FeOCl [Pmmn, #59] by DFT-LDA -> net magnetization 0.3 Bohr magnetons per atom
VAu2 [Cmcm] by HSE06 hybrid DFT (remark: in its own antiferromagnetic order) -> net magnetization 0.0 Bohr magnetons per atom